Simulation summary

1. thortveitite-type In2Ge2O7 [No. 12], [100], [010] shear strain component = +2.4%: MACE-MPA-0 (machine-learned potential) energy difference ΔE with respect to the unstrained lattice 1.115 meV atom⁻¹, shear component of the stress tensor 1.101 GPa
2. Pb3CdSe4 [No. 12], -1.5% (010) biaxial strain: GGA-PBEsol energy difference ΔE with respect to the unstrained lattice 3.508 meV atom⁻¹, mean in-plane stress σ∥ (positive = tensile) -1.426 GPa